AlGa2N3 in Cm, +1.5% uniaxial strain along [100]; PBE; mean electron effective mass: 0.20 m_e
Sr2ZrSnO6 in I4/m; PBE; mean electron effective mass: 0.50 m_e
Mo2SeTe3 in P3m1, +0.75% biaxial strain in the (0001) plane; rev-vdW-DF2 (remark: doubtful); mean electron effective mass: 0.84 m_e
GaInSe2 in P-3m1, -2.4% biaxial strain in the (0001) plane; LDA; mean electron effective mass: 0.10 m_e
CaO4Zn3 in Amm2; r2SCAN; mean electron effective mass: 0.26 m_e
Al4SbAs3 in P-43m, +3% uniaxial strain along [001]; PBEsol+D3(BJ); mean electron effective mass: 0.16 m_e
AlInN5Sc3 in R3m, +2% biaxial strain in the (0001) plane; PBEsol; mean electron effective mass: 0.39 m_e
SeTe3Zn4 in I-42m; SCAN; mean electron effective mass: 0.10 m_e